LDA run on FePdP (P4/nmm) finished: N(E) within ~0.2 eV of E_F = 0.921 states/eV per atom
r2SCAN+D3(BJ)-ATM run on tetragonal rutile vanadium dioxide, (110) slab, thickness t = 6.4 Å finished: N(E) within ~0.2 eV of E_F = 0.157 states/eV per atom, near-E_F spin polarization = 100 %, largest single-site spin moment (m_max) = 0.903 Bohr magnetons
r²SCAN run on Hf2Co6B, (111) film, about 9 Å thick (on the ordered crystal's own axes), with Ni for the outermost Co finished: N(E) within ~0.2 eV of E_F = 0.412 states/eV per atom, near-E_F spin polarization = -38.06 %, largest single-site spin moment (m_max) = 0.824 Bohr magnetons
r²SCAN run on CrV2MoN4 (P3m1) finished: N(E) within ~0.2 eV of E_F = 0.436 states/eV per atom, modulus of rigidity (Hill average) = 256.9 GPa, VRH Young's modulus = 622.6 GPa, c11 = 644.0 GPa, c12 = 160.4 GPa, c13 = 206.0 GPa
GAM run on MoIr2 (Pnma), (100) slab, thickness t = 7.1 Å finished: N(E) within ~0.2 eV of E_F = 1.164 states/eV per atom
HSE06 run on BaCa2Mg (P4/mmm), (110) slab, thickness t = 8.3 Å finished: N(E) within ~0.2 eV of E_F = 1.037 states/eV per atom
HSE06 run on YAu6Al (C2/m), (010) slab, thickness t = 10.8 Å (remark: doubtful) finished: N(E) within ~0.2 eV of E_F = 0.240 states/eV per atom
PBEsol run on Li3YAs2, (10-10) film, ca. 11 Å thick, in the ordered crystal's own setting, outermost Li sites occupied by In finished: N(E) within ~0.2 eV of E_F = 0.276 states/eV per atom
SCAN+rVV10 run on tin ditelluride (R-3m) finished: N(E) within ~0.2 eV of E_F = 0.466 states/eV per atom
vdW-DF2 run on Nb2Ru (P-3m1), (11-20) slab, thickness t = 4.5 Å finished: N(E) within ~0.2 eV of E_F = 1.107 states/eV per atom
HSE06 run on CoNi3Cu2 (Pmn21), (100) slab, thickness t = 6.2 Å finished: N(E) within ~0.2 eV of E_F = 0.226 states/eV per atom, near-E_F spin polarization = 6.57 %, largest single-site spin moment (m_max) = 2.107 Bohr magnetons
HSEsol run on Pt2AuAg8 (C2/m), (001) slab, thickness t = 12.2 Å finished: N(E) within ~0.2 eV of E_F = 0.257 states/eV per atom
PBEsol run on ZrTi4Co (P4/mmm), (110) slab, thickness t = 6.3 Å finished: N(E) within ~0.2 eV of E_F = 1.321 states/eV per atom, near-E_F spin polarization = 7.86 %
r2SCAN+D4+SOC run on Ga5Al7 (C2/m), (100) slab, thickness t = 13.1 Å (remark: doubtful) finished: N(E) within ~0.2 eV of E_F = 0.342 states/eV per atom
HSE06 run on W2Fe3Si (P63/mmc), (10-10) surface, 8.1 Å film finished: N(E) within ~0.2 eV of E_F = 0.322 states/eV per atom, near-E_F spin polarization = -9.82 %, largest single-site spin moment (m_max) = 3.255 Bohr magnetons
r2SCAN+SOC run on Mo6Ag (Fmmm), (001) slab, thickness t = 15.8 Å finished: N(E) within ~0.2 eV of E_F = 0.690 states/eV per atom
HSE06 run on Mg2InN (P63/mmc) finished: N(E) within ~0.2 eV of E_F = 0.237 states/eV per atom
r2SCAN+rVV10 run on La3Ni2Si3 (Cmcm), (110) surface, 7.6 Å film finished: N(E) within ~0.2 eV of E_F = 0.732 states/eV per atom
r²SCAN run on V2GaC (R3m), (11-20) slab, thickness t = 7.2 Å finished: N(E) within ~0.2 eV of E_F = 0.648 states/eV per atom
BLYP run on MgLa3Y2 (P4/mmm), (110) slab, thickness t = 10.3 Å finished: N(E) within ~0.2 eV of E_F = 1.519 states/eV per atom
PBEsol run on ScAuAg (P4/nmm), (100) slab, thickness t = 7.0 Å finished: N(E) within ~0.2 eV of E_F = 0.594 states/eV per atom
r²SCAN run on Mn2Ir, (010) film, ~7 Å thick, outermost Ir replaced by Ru finished: N(E) within ~0.2 eV of E_F = 0.894 states/eV per atom, near-E_F spin polarization = 16.27 %, largest single-site spin moment (m_max) = 4.142 Bohr magnetons
PBEsol run on Zr3Mn2Zn (P4/mmm), (101) slab, thickness t = 12.1 Å finished: N(E) within ~0.2 eV of E_F = 0.893 states/eV per atom, near-E_F spin polarization = -8.13 %, largest single-site spin moment (m_max) = 3.468 Bohr magnetons
r2SCAN-L run on CaMg5Cu2 (Immm), (010) slab, thickness t = 12.3 Å (remark: doubtful) finished: N(E) within ~0.2 eV of E_F = 0.607 states/eV per atom